DFT results

Compound; Symmetry; Theory; Density [g cm⁻³]; Signed distance to the hull of all other phases (positive above) [meV per atom]; Density of states at the Fermi level [per eV per atom]
Sc3AsS2; Immm, No. 71; r²SCAN; 4.06; 6; 0.48